Simulation summary

| Crystal | Symmetry | Functional | Result |
|---|---|---|---|
| CaV3O6 (110) surface | Immm | the study of adsorption in HSE06+D4 (starting from r2SCAN's structures) | energy of adsorption of hydrogen from D4-corrected HSE06 0.81 eV |
| Mg32C15Sb | Im-3m | r2SCANh | D_calc 2.69 g/cm^3; energy above the lowest-energy combination of other phases 221 meV atom⁻¹ |